PBE0-D3(BJ) on r2SCAN+rVV10 geometries run on HfAl₂O₅ glass, reaction Hf-O + HBr → Hf-Br + H-O of one molecule with one Hf-O bond, one typical reaction site, bond length 2.11 Å, first shell of the attacked Hf: 7 O, of the leaving O: 2 Al and 1 Hf at 100° and 101° to the bond (remark: a learned potential made the glass; the molecule falls apart with no barrier; the attacked bond doesn't fully break) finished: theoretical gap of the cell at Γ (in the product) = 6.36 eV
transition-state theory on PBEsol with r2SCAN+rVV10's prefactor run on isolated F adatom on Ag(100) (remark: the same calculation in r2SCAN+rVV10 missed its lab check on barriers; only a scale, as the barrier is under 3 kT) finished: rate per path of hopping in the easiest direction (250 °C) = 9.6e+10 s⁻¹, rate per path of hopping in the easiest direction (400 °C) = 1.8e+11 s⁻¹